Computed values

Task: estimate the r²SCAN+rVV10 result for the 180° domain wall on (100) in polar orthorhombic (Pca21) ZrO$_2$ (with the tetragonal pattern kept and the polar layers in register, strained across the polar axis by -3% along a and 0% along b) (remark: not checked against measurements).
Answer: calculated band gap (of a single domain, on the supercell's k-mesh) 4.42 eV, calculated band gap (with the walls, on the supercell's k-mesh) 4.22 eV, valence band edge relative to a single domain's 0.05 eV and conduction band edge relative to a single domain's -0.16 eV

Task: estimate the HSE06 result for tetragonal (P42/nmc) ZrO$_2$ co-doped with 6.25 at.% Y and 3.12 at.% W (cation basis) (stress-free, one quasi-random Zr29Y2WO64 cell) (remark: not checked against measurements).
Answer: calculated band gap (counting any defect levels) 4.56 eV

Q: What does HSE06 on r²SCAN+rVV10 geometries give for polar Pca2₁ Hf$_{0.25}$Zr$_{0.75}$O$_2$ containing Sr on 3.12% of cation sites together with compensating O-site vacancies on 1.56% of O sites (stress-free, one quasi-random Zr24Hf7SrO63 cell, lowest unconstrained path found for polarization reversal in 32 formula units)?
A: The calculated band gap (at the transition state) is 5.43 eV.

Task: estimate the HSE06 on r²SCAN+rVV10 geometries result for polar Pca2₁ HfO$_2$ containing Gd on 6.25% of cation sites together with compensating O-site vacancies on 1.56% of O sites ((111) film at -3% biaxial strain, one quasi-random Hf30Gd2O63 cell, uniform polarization reversal with the polar and spacer layers swapping roles) (remark: 4f levels left out).
Answer: calculated band gap (at the transition state) 5.14 eV

Q: What does HSE06 give for Mg/Si co-substituted wurtzite Al$_{0.67}$Sc$_{0.33}$N with cation-site fractions of 2.08% Mg and 2.08% Si (stress-free, one quasi-random Al30Sc16SiMgN48 cell) (remark: this method missed its lab check)?
A: The calculated band gap (counting any defect levels) is 4.67 eV.

Task: estimate the HSE06 on r²SCAN+rVV10 geometries result for polar orthorhombic ZrO$_2$ with Ce substituting for 12.5% of the cations ((111) film at 0% biaxial strain, one quasi-random Zr28Ce4O64 cell, lowest unconstrained path found for polarization reversal in 32 formula units).
Answer: calculated band gap (at the transition state) 3.93 eV

Task: estimate the HSE06 result for P21/c ZrO$_2$ with 6.25% of the cations replaced by Sr and 6.25% by W (stress-free, one quasi-random Zr28Sr2W2O64 cell) (remark: not checked against measurements).
Answer: calculated band gap (counting any defect levels) 4.05 eV

Task: estimate the HSE06 on r²SCAN+rVV10 geometries result for polar Pca2₁ HfO$_2$ containing Lu on 6.25% of cation sites together with compensating O-site vacancies on 1.56% of O sites ((111) film at +2% biaxial strain, one quasi-random Hf30Lu2O63 cell, lowest unconstrained path found for polarization reversal in 32 formula units).
Answer: calculated band gap (at the transition state) 5.43 eV